{"compound": "HfO₂", "space_group": "Pca2₁", "system": "substitutional F on the O site paired with substitutional Zr on the Hf site, charge 0, spin 1/2, on the O site with 3 Hf at a mean 2.10 Å, about C1 symmetry, nucleus: Hf with 7 O at 2.05 to 2.23 Å, 3.38 Å from the atom with the most spin", "method": "r²SCAN on HSE06 geometries", "remark": "the electron may be partly the host's own", "integrated spin magnetization in the atom's Voronoi volume [electrons]": 0.023}
{"compound": "4H-SiC", "space_group": "P6₃mc", "system": "substitutional Ga on the Si site paired with an interstitial O atom, 4H polytype, charge 0, spin 1/2, on the quasi-cubic site of Si, about Cs symmetry, nucleus: Si with 1 O at 1.65 Å and 3 C at 1.84 to 1.85 Å, 2.63 Å from the atom with the most spin", "method": "DD-PBE0 on HSE06 geometries", "integrated spin magnetization in the atom's Voronoi volume [electrons]": 0.015}